Computed values

bixbyite indium(III) oxide, In-site Zn, on the 24d site with 6 O neighbours at a mean 2.19 Å; r²SCAN (remark: this charge state isn't settled); minimum Zn–O interatomic distance in charge state +3 1.95 Å; displacement of Zn from the lattice site in charge state +3 0.44 Å
In-Ga-Zn oxide (amorphous, 2:1:2 metal atomic ratio), O atom (bonded to 2 Ga and 2 Zn; 2.83 Å from the defect) at an O vacancy holding two H (charge +2; as one H on metal and a hydroxyl; the missing O was bonded to 3 In and 1 Ga; nearest metals Ga at 1.8 Å, In at 2.3 Å, In at 2.5 Å, In at 2.5 Å and Ga at 3.6 Å); HSE06 on r²SCAN geometries (remark: such values missed their lab check; a learned potential made the glass; the sign means little, as η is near 1); electric quadrupole coupling constant C_Q of the O-17 nucleus 2.69 MHz
sinoite (disilicon dinitride oxide), Si-site Ag; r²SCAN with HSE06 band edges (remark: less sure for a partly filled d or f shell; an unsure finite-size correction; the host's gap may be too narrow); (2-/3-) defect level above the top of the valence band 4.55 eV; (2-/3-) defect level below the bottom of the conduction band 2.07 eV
α-tungsten monoboride, r2SCAN structure; LAK + Boltzmann transport with a constant relaxation time (remark: the same calculation in r2SCAN missed its lab check on Hall coefficients for a constant mean free path); ordinary Hall coefficient R_0 at 295 K in a weak field parallel to a (negative for electron-like carriers) -1.14 ×10⁻¹⁰ m³/C; initial slope dρ_H/dB of the ordinary Hall resistivity at 295 K for B ∥ c (negative if electron-like) -0.476 ×10⁻¹⁰ m³/C; orientationally averaged weak-field ordinary Hall coefficient at 295 K -0.920 ×10⁻¹⁰ m³/C
zinc-blende GeSi [F-43m], Si-site Pt, an ordered alloy, net spin 2 μB at charge 0 and 1 μB at charge -1; HISS (remark: the same atoms are lower as another defect; the spin is unsure; this method missed its lab check); acceptor ionization energy (0/1-) 0.81 eV; (0/1-) defect level below the bottom of the conduction band 0.54 eV
Ruddlesden-Popper Sr4Ti3O10 with 2 Al for Ti and 1 O vacancy in 2 formula units, lowest arrangement found, stress-free, space group Amm2, the ideal Ruddlesden-Popper cell's axes a ≤ b; r²SCAN+rVV10 (remark: not checked against measurements; includes local shifts around the defects); mean Ti polar displacement ⟨u_a⟩ 0.000 Å; mean polar off-centring of titanium along the b axis 0.000 Å; mean polar displacement Δ_Ti along c 0.033 Å; P_ionic from formal oxidation states 2.4 μC cm⁻²
amorphous ZrO2 on amorphous Al2O3, O atom (bonded to 4 Zr at 2.02 to 2.82 Å; 5.7 Å into the amorphous ZrO2 from the interface) in a stack; PBEsol ΔSCF on HSE06 geometries (remark: atoms' shifts narrowly missed their lab check; one small model of the interface); O 1s core-level shift with respect to the mean binding energy in the a-ZrO2 interior -0.24 eV; initial-state (IS) term of the O 1s core-level shift (CLS) with the mean line inside the amorphous ZrO2 taken as zero -0.23 eV; final-state contribution to the O 1s core-level shift relative to the mean line inside the amorphous ZrO2 -0.01 eV
gas-phase dissociation CH2tBu → Me2C=CH2 + CH3, parent molecule: neopentyl radical; ωB97M-V//ωB97X-D3(BJ) (remark: not checked against measurements); energy required to break the bond at T = 0 K 0.83 eV
diamond cubic silicon, Pd at a substitutional site, charge -1, spin 1/2, about C1 symmetry, nucleus: Si with 4 Si at 2.35 to 2.36 Å, 5.97 Å from the atom with the most spin; HSE06 (remark: not the lowest state that a search found; the ground state is unsure; the isotropic part lacks core polarization); isotropic ²⁹Si hyperfine parameter A_iso -31.9 MHz; anisotropic part b of the silicon-29 hyperfine interaction (where A∥ = a + 2b) -4.24 MHz
trimolybdenum silicide [Pm-3n], random distribution of silicon vacancies, 12.0 per 100 lattice sites, or 48% of the Si sites; PBEsol; typical Si–Si nearest-neighbor distance 4.12 Å; typical nearest-neighbor distance from Si to Mo 2.67 Å; typical Mo–Mo nearest-neighbor distance 2.38 Å
an isolated pair of neutral Cu and Ba atoms, lowest electronic state found, relative to the separate atoms; scalar-relativistic LDA (remark: not checked against measurements); interaction energy at a separation of 1.3 Å 39.01 eV; interaction energy at a separation of 1.4 Å 24.72 eV; interaction energy at a separation of 1.5 Å 15.43 eV; interaction energy at a separation of 1.6 Å 9.368 eV; interaction energy at a separation of 1.8 Å 2.876 eV; interaction energy at a separation of 2 Å 0.002 eV
the gas-phase reaction ZnH2 + HF → ZnHF + H2; transition-state theory on r²SCAN-D4//PBE0-D3(BJ) (remark: not checked against measurements; the barrier from the reactants' complex may be much higher); log10 of the pseudo-first-order rate coefficient (s⁻¹) at 200 °C under 100 Pa of the co-reactant 2.8; log10 of the pseudo-first-order rate coefficient (s⁻¹) at 300 °C under 100 Pa of the co-reactant 3.1; log10 of the pseudo-first-order rate coefficient (s⁻¹) at 400 °C under 100 Pa of the co-reactant 3.3